tetragonal CaY2As2 (calcium yttrium arsenide) (space group P4/mbm), (100)-oriented surface, slab thickness = 3.9 Å / r2SCAN+D3(BJ) / calculated band gap: 0.0 eV
Sc5PtAu4 (space group P4/mmm), (101) surface, 9.9 Å film / HSE03 / calculated band gap: 0.0 eV
trigonal LiMg2Ni3H9 (lithium magnesium nickel hydride) (space group P-3m1) / HSE06 / calculated band gap: 0.0 eV
(110) cubic Pd-Au-In compound PdAuIn2 surface (space group Fm-3m), slab thickness = 7.0 Å / HSE06 / calculated band gap: 0.0 eV
Mg2Co3O8 (space group C2/m) / PBEsol / calculated band gap: 0.0 eV
Ca4Mg (space group P-421c), (110) surface, 9.9 Å film / HSE06 / calculated band gap: 0.0 eV
(100) tetragonal Mg-Zr compound Mg4Zr5 surface (space group I4/mmm), slab thickness = 9.4 Å / r²SCAN / calculated band gap: 0.0 eV
monoclinic Cs2CaZn2S4 (cesium calcium zinc sulfide) (space group C2/m) / WC / calculated band gap: 2.5 eV
tetragonal TiNi4P2 (titanium nickel phosphide) (space group P42/mnm), (001)-oriented surface, slab thickness = 8.8 Å / HSE06 / calculated band gap: 0.0 eV
monoclinic MnPtSe3S (space group Pm) / r²SCAN / calculated band gap: 0.0 eV
tetragonal Cs2MgCl4 (cesium magnesium chloride) (space group I4/mmm) / N12-SX / calculated band gap: 6.3 eV
HfV (space group Pm-3m) / MN15-L / calculated band gap: 0.0 eV
(10-10) hexagonal Hf-Zr-Sn compound HfZrSn surface (space group P-62m), slab thickness = 20.0 Å / r2SCAN+SOC / calculated band gap: 0.0 eV
monoclinic Pd2CuAgBr12 (palladium copper silver bromide) (space group C2/m) / PBEsol+DMFT / calculated band gap: 0.0 eV
RuSeTe (space group P21/c), (010) surface, 12.3 Å film / HSE06 / calculated band gap: 0.8 eV
ScAuIn (space group P63/mmc), (10-10) surface, 12.4 Å film / PBEsol / calculated band gap: 0.0 eV